{"formula": "LaY₂NC₂", "sg": "P3̄m1, #164", "xc": "AM05", "density of states within about 0.2 eV of the Fermi level [states/eV per atom]": 1.069}
{"formula": "Pt2Mo-type VNi2", "sg": "Immm", "case": "+2% uniaxial strain along [001]", "xc": "LDA (VWN)", "density of states within about 0.2 eV of the Fermi level [states/eV per atom]": 0.867, "mean Fermi velocity [10⁵ m/s]": 3.389}